## HfTi7N4 in Imm2
MACE-MPA-0 (machine-learned potential) results
enthalpy of formation: -1.32 eV atom⁻¹